First-principles data

N on Si's site near the interface of pseudomorphic Si0.75Ge0.25 on Si(001), 0.3 Å into the Si0.75Ge0.25 from interface 1, at a site bonded to 1 Ge + 3 Si
functional: HISS
remark: one site in one model; shallow levels aren't counted
stable charge state at the VBM of Si0.75Ge0.25: 1 e
equilibrium charge state with E_F at the conduction band edge of Si0.75Ge0.25: -1 e

α-cristobalite SiO2(101) with 4.9 single silanols per nm², band of the symmetric Hf-C stretch of CH bonded to two C and Hf (mixed with the skeletal bend at Hf bonded to five C and three O; one mode per cell) at the reacting site after the step O-Hf(C5H5)(NMe2)(OH)* + H2O → O-Hf(C5H5)(OH)2* + HNMe2 (earlier: HfCp(NMe2)3 binds at O-H and loses NMe2 as HNMe2, then H2O replaces the grafted group's NMe2 with OH, releasing HNMe2), 1.6 nm² cell
functional: DFT-PBEsol
remark: not checked against measurements; the product may have lower forms; less sure, as it couples to atoms that were held
integrated IR absorption intensity per cell, polarised along the surface normal: 16 km/mol

bare W(110) slab, C atom (in C8H21N2Si; bonded to 2 H, N and C; C-N 1.46 Å, C-C 1.52 Å; one of 2 alike) of reacted SiH2(NEt2)2 (split into C8H21N2Si (on W) and H (on W)), adsorption density 0.67 nm⁻²
functional: r2SCAN ΔSCF on r2SCAN+rVV10 geometries
remark: not checked against measurements; other products may be lower; the hole is probably overscreened in this small cell; a charge-transfer final state, so the main line may lie higher
core-level C 1s binding-energy shift (relative to C bonded to 2 H, N and C in gaseous SiH2(NEt2)2, after adding the adsorbate-free surface's work function): -0.26 eV
final-state (screening) part of the C 1s shift (relative to C bonded to 2 H, N and C in gaseous SiH2(NEt2)2, after adding the adsorbate-free surface's work function): -1.54 eV

hexagonal La2O3 [P-3m1], Sr on La's site next to a vacancy of O, in its lowest form at each charge
functional: DFT-r2SCAN
remark: not checked against measurements
lowest principal value of the force dipole tensor at defect charge q = -1, Fermi level at the top of the valence band (positive when it dilates the crystal): 4.7 eV
elastic dipole tensor, middle principal component, q = -1, E_F at VBM, positive if the defect expands the lattice: 8.5 eV
most positive principal value of the elastic dipole tensor for charge state -1, Fermi level pinned at the VBM (positive for an expansive defect): 9.2 eV

freestanding (-111)-oriented monoclinic Hf0.5Zr0.5O2 (P21/c) thin film with a thickness of 6 cation layers, Hf and Zr in alternate planes, 2×1 cell, bare, doped with 2 Y for Hf and 1 O vacancy per 88 Å² cell, dopants in the outermost cation layer
functional: PBEsol on r2SCAN+rVV10 geometries
remark: the same calculation in r2SCAN+rVV10 missed its lab check
yttrium segregation energy with respect to the slab center (negative values favor segregation): -1.095 eV per Y

reaction Ru(PhEt)(chd)* → Ru(cyclo[CH2CHCHCHCHCH])(PhEt)* + H* on Ru(10-15) precovered with 5.9 CO per nm², 1.69 nm² cell, PhEt: ethylbenzene, chd: 1,3-cyclohexadiene
functional: RPBE//rev-vdW-DF2
remark: a bond is so stretched that an adsorbate may be little more than its pieces; an adsorbate's ring lies on the surface, and has nearly left its metal; the reactant is unbound in this method, so this means little
activation energy (E_a) relative to the adsorbed reactant state: 0.67 eV

aqueous Si-O scission with HF as the etching species (Si(OH)F2-OSiH3 cluster for SiO2), no extra explicit H2O, [etchant] = 1 M, associative mechanism
functional: r2SCAN-D4/SMD//B3LYP-D4
remark: this method missed its lab check
activation free energy at 25 °C (largest rise from the reactants or any earlier minimum): 85.9 kJ/mol
log₁₀(k_TST/s⁻¹) per bond (25 °C, [etchant] = 1 M): -2.3

HfZrO4 [Pc], Au on Hf's site, polar orthorhombic phase, Hf and Zr in alternate (001) planes, charge 0, spin 1/2, about C1 symmetry, nucleus: Au with 5 O at 2.00 to 2.20 Å, part of the defect, 2.2 Å from the atom with the most spin
functional: DD-PBE0 on HSE06 geometries
remark: transition-metal guests' couplings missed their lab check; the orbital term is left out, and may be large
isotropic hyperfine parameter a for ¹⁹⁷Au: 23.6 MHz
axial hyperfine constant b of the ¹⁹⁷Au nucleus (where A∥ = a + 2b): 15.9 MHz

rutile stannic oxide [No. 136], zinc replacing tin adjacent to hydrogen at an interstitial site, charge 0, spin 1/2, about C1 symmetry, nucleus: Sn with 6 O at 2.01 to 2.07 Å, 4.72 Å from the atom with the most spin
functional: r2SCAN on HSE06 geometries
remark: the isotropic part lacks core polarization
isotropic ¹¹⁹Sn hyperfine coupling constant A_iso: 19.2 MHz
anisotropic part (A∥ − a)/2 of the ¹¹⁹Sn hyperfine interaction: 0.38 MHz

gallium(III) nitride, beryllium replacing gallium adjacent to a gallium monovacancy, total spin moment of 1 μB in the +1 charge state and 0 μB in the 0 charge state, with a metastable structure in the 0 charge state
functional: DFT-HSE06
remark: the same atoms are lower as another defect
ΔQ in the one-dimensional configuration coordinate diagram (+1/0): 1.63 amu^½ Å
maximum atomic displacement between charge states +1 and 0: 0.12 Å

single Si atom adsorbed on Fe(100)
functional: RPBE
remark: not checked against measurements
ΔE_ads from the free atom (negative = exothermic): -5.227 eV

SiO2 on Si0.75Ge0.25(110) strained to the silicon lattice, Si dangling bond (backed by three Si, a centre of the Pb family) with added Cl near the interface, distance from interface 1 into the Si0.75Ge0.25: 1.0 Å
functional: HISS
remark: one site in one model; the site was built around H, so may be tight; a lower structure may be missing; not checked against measurements
binding energy of Cl relative to a free Cl atom (positive if bound), charge state 0 before and after binding: 3.78 eV
energy gain upon attaching an isolated chlorine atom with the electron chemical potential at the VBM of Si0.75Ge0.25: 3.78 eV
binding energy relative to an isolated Cl atom with the Fermi level at midgap of Si0.75Ge0.25 (positive = bound): 3.78 eV
energy released on binding a free Cl atom with the Fermi level at the bottom of the Si0.75Ge0.25 conduction band: 3.59 eV